Task: estimate the HSE06 result for a defect pair of a tungsten substitutional on hafnium and an oxygen monovacancy in baddeleyite-type hafnia (O site surrounded by 4 Hf atoms averaging 2.20 Å away, m_tot(q = +2) = 2 μB, m_tot(q = +1) = 1 μB, q = +2 not in its ground-state configuration).
Answer: total mass-weighted distortion ΔQ (+2/+1) 3.63 amu^½ Å and maximum atomic displacement between charge states +2 and +1 0.16 angstrom